Simulation summary

Formula; Space group; Theory; Remark; Result
C₁₈H₃BF₁₂; Aea2; r2SCAN+rVV10; -; "electrons per atom (filled shells, F 2p) 5.3; band centre from the valence band top (filled shells, F 2p) -6.01 eV"
PdCu₆Au; P4/mmm; r2SCAN; -; "shear modulus 59.7 GPa; Young's modulus 160 GPa; Poisson ratio 0.34; density 11.2 g/cm³; hydrostatic bulk modulus 166 GPa; universal anisotropy index 1.1"
Rb₃MnIn₃Br₈; R3̄m; r2SCAN+U+rVV10; -; magnetisation 0.10 T
ErB₂C₂; P4/mbm; r2SCAN; -; "electrons per atom (filled shells, Er 5d) 1.8; electrons per atom (filled shells, B 2p) 2.3; electrons per atom (filled shells, C 2p) 3.4; band centre from the Fermi level (filled shells, C 2p) -5.71 eV"
cementite (Fe3C); Pnma; r2SCAN; -; states at the Fermi level 0.59 per eV per atom
C₁₆H₁₈ClNO₃; P1̄; r2SCAN+rVV10; -; formation energy -0.23 eV per atom
Y₃Au₄Sn₄; Immm; r2SCAN; -; "absorption of a small sphere in water (400 to 700 nm) 12 μm²/μm³; absorption of a small sphere in water (700 to 1350 nm) 4.5 μm²/μm³"
Li3PaO4; I4/mmm; r2SCAN; -; mean electron effective mass 19.00 electron masses
Li₃Nd₂(BO₃)₃; P2₁/c; r2SCAN; 4f levels left out; calculated least direct gap 5.33 eV
La2Rh3Ir2B4; Fmmm; r2SCAN; -; "shear modulus 100 GPa; Young's modulus 257 GPa; Poisson ratio 0.28; density 10.6 g/cm³; hydrostatic bulk modulus 194 GPa; universal anisotropy index 0.23"
GdAgW₂O₈; C2/m; r2SCAN; -; "effective density of valence states at 300 K 3.9e+20 per cm³; distance to the next valence band of its spin 0.05 eV; distance to the valence top of the other spin 0.00 eV"
C₁₆H₈F₈I₄S₂; P1̄; r2SCAN+rVV10 shifted to the HSE06 gap; -; "refractive index at 589 nm (at 37° from b) 1.66; refractive index at 589 nm (at 44° from c) 1.86; refractive index at 589 nm (at 50° from c) 2.23"
OsBr₂Cl₈; C2/m; r2SCAN+rVV10; -; states at Fermi level with spin-orbit coupling 0.26 per eV per atom
Y₈S₇; Fm3̄m; r2SCAN; -; "plasma frequency 3.14 eV; rms Fermi velocity 3.79 ×10⁵ m/s; resistivity times mean free path 21.7 ×10⁻¹⁶ Ω m²"
La₂NiIr₃Sn₄; P4̄m2; r2SCAN; -; formation energy -0.63 eV per atom
ThAs₈O₁₈; C2/c; r2SCAN shifted to the HSE06 gap; -; "onset of direct absorption at 1 per μm 5.60 eV; calculated onset above band gap 0.11 eV; onset of direct absorption at 10 per μm 5.99 eV; direct absorption at 589 nm 0.00 per μm; efficiency of an ideal solar cell 0.5 μm thick by direct absorption 0.0 %"